First-principles data

Formula; Symmetry; Case; measured; Theory; Remark; Result
cubic MoPbO3; -; -; -; DFT-r2SCAN; -; average volume per atom 13 Å³/atom
tetragonal InRuZr2; P4/mmm; at 16 GPa; -; DFT-HSE06; -; "near-Fermi-level density of states (DOS, window half-width ≈ 0.2 eV) 0.534 states/eV per atom; mean Fermi velocity ⟨v_F⟩ 3.796 10⁵ m/s"
rhombohedral Al4ZnP4S; R3m; -; -; vdW-DF-C09; -; orientationally averaged effective hole mass (harmonic average) 0.444 m₀
tetragonal NiRu2W; P4/mmm; -2% uniaxial strain along [001]; -; MACE-MPA-0 (machine-learned potential); -; average volume per atom 13 Å³/atom
BaSrH3I; C2/m; -; -; PET-OMat-S (machine-learned potential); -; bulk elastic modulus 29 GPa
Mg3PtAl3Ge2; P-62m; -; -; HISS; -; calculated band gap 0.0 eV
SrPdAuAg; I-4m2; on the lattice of CaPdAuAg; -; rev-vdW-DF2; -; "near-Fermi-level density of states (DOS, window half-width ≈ 0.2 eV) 0.242 states/eV per atom; mean Fermi velocity ⟨v_F⟩ 8.565 10⁵ m/s"
Zr2GaSb3; P-4m2; +3.6% shear strain between [100] and [001]; -; SevenNet-0 (machine-learned potential); without LO-TO splitting; ω_max(Γ) 173 cm-1
orthorhombic FeScO3; Amm2; -; -; SevenNet-0 (machine-learned potential); not the ground state; average volume per atom 13 Å³/atom
orthorhombic MgB2C2; Pnnm; -; -; DFT-PBEsol; -; "min. optical phonon freq. at Γ (imag. as negative) 145.3 cm-1; relative permittivity ε_r (electronic contribution, averaged over directions) 8.776; direction-averaged n(0) 2.962"
zircon-type LuPO4; -; +3% uniaxial strain along [001]; unstrained LuPO4 (I41/amd): band gap = 8.3 eV; sX-LDA; -; calculated smallest direct gap 7.556 eV
tetragonal SnPt6Ta; P4/mmm; -; -; DFT-PBEsol; -; average volume per atom 16 Å³/atom
FeRu3Pt8; C2/m; -; -; SevenNet-l3i5 (machine-learned potential); not the ground state; "G_Hill 59.27 GPa; E_VRH 164.9 GPa; ω_max(Γ) of the simulation cell 214.5 cm-1; isotropic Poisson ratio (VRH) 0.391; longitudinal sound velocity v_l (polycrystalline) 4.320 km s⁻¹; polycrystalline transverse sound velocity 1.825 km s⁻¹"
monoclinic Hf2SnS2Se4; C2; -; -; r²SCAN+rVV10; without LO-TO splitting; ω_max(Γ) 297 cm-1
rhombohedral KAsF6; R-3; -1.5% uniaxial strain along [0001]; -; DFT-HSE06; -; calculated smallest direct gap 8.157 eV
tetragonal Al2AsSb; P-4m2; -; -; DD-PBE0; -; calculated smallest direct gap 1.143 eV
SrZn2Cl4F2; C2/m; -; -; DFT-PBEsol; -; "relative permittivity ε_r (electronic contribution, averaged over directions) 3.050; direction-averaged n(0) 1.746"
triclinic AlGaMgSeSTe2; P1; +1% biaxial strain in the (010) plane; -; GW (G₀W₀@r²SCAN); -; calculated band gap 3.1 eV
Li4HfS4; I-42m; -; -; DFT-PBEsol; without LO-TO splitting; ω_max(Γ) 449 cm-1
monoclinic AlIn3S6; Cm; +2.4% shear strain between [100] and [010]; -; CHGNet 0.3.0+D3(BJ) (machine-learned potential); doubtful: the cells may differ in a second way, such as a distortion that only some of them made, so their differences needn't come from the stated change; min. optical phonon freq. at Γ (imag. as negative) 18.09 cm-1
tetragonal GaZn2EuSi; I4mm; -; -; LDA (VWN); -; "near-Fermi-level density of states (DOS, window half-width ≈ 0.2 eV) 0.654 states/eV per atom; spin polarization P close to the Fermi level 68.29 %; largest atomic spin magnetic moment 6.650 Bohr magnetons"
hexagonal AlPd3; P6_3/mmc; -; -; DFT-PBEsol; -; near-Fermi-level density of states (DOS, window half-width ≈ 0.2 eV) 0.830 states/eV per atom
monoclinic RhGaLi2O4; P2/m; -; -; DFT-HSE06; -; electron effective mass m* 1.01 m₀
Na2LiAg3C6; R32; +2.25% uniaxial strain along [11-20], other dimensions held; -; r²SCAN+D3(BJ)-ATM; -; calculated band gap 2.3 eV